According to hybrid DFT (HSE06), KO [Cmce] (under uniaxial strain of +1.5% in the [100] direction) has a calculated band gap Eg of 3.96 eV.

At the hybrid DFT (HSE06) level, Cd4Zn4Se7Te [P3m1] shows a volume of 26.7 Å³/atom.

According to r2SCAN+D3(BJ), CaMgP2Te3Se3 [P1] has an enthalpy of formation of -0.70 eV/atom.

At the DFT (r2SCAN) level, Cu2ZnSnSSe3 [P1] (under uniaxial strain of -1% in the [001] direction) shows a lattice parameter a of 5.637 Å, a unit-cell parameter b of 5.644 Å, a lattice constant c of 6.808 Å, a ρ_calc of 5.434 g/cm3, an average nearest-neighbor distance ⟨dNN⟩ of 2.360 Å and a shortest Zn–neighbor distance in the first coordination shell of 2.348 Å.